Computed values

| compound | space group | theory | unscreened plasma energy of free electrons [eV] | lowest plasmon [eV] | sunlight absorbed by an opaque piece [%] | daylight through a 10 nm film [%] | mean interband ε2 from 800 to 2500 nm |
|---|---|---|---|---|---|---|---|
| cubic cobalt gold sulfide (Co5AuS8) | F-43m, #216 | r2SCAN | 1.79 | 22.74 | 57 | 30 | 17 |